First-principles data

At the PBEsol level, ordered Ba0.5Sr0.5TiO3 (space group Fm-3m) (remark: doubtful: the cell and its end members may not have kept one structure) shows an energy of mixing from SrTiO3 and BaTiO3 in the R-3c structure of 6.756 meV/atom.